| Crystal | System | Functional | Remark | ¹⁷O quadrupole coupling constant (C_Q) [MHz] |
|---|---|---|---|---|
| reduced-density amorphous InGaZnO4 (ρ = 4.75 g cm⁻³) | O atom (bonded to 2 In and 1 Ga; 2.47 Å from the defect) at interstitial H (charge -1; as a hydroxyl; nearest metals Ga at 2.4 Å, Zn at 2.6 Å, In at 2.8 Å, Zn at 3.3 Å and Zn at 3.4 Å) | LAK on r²SCAN geometries | such values missed their lab check; a learned potential made the glass; metals trap two of the electrons, and in HSE06 such forms are almost never as stable as charge +1; includes a lasting rearrangement of the glass | 3.96 |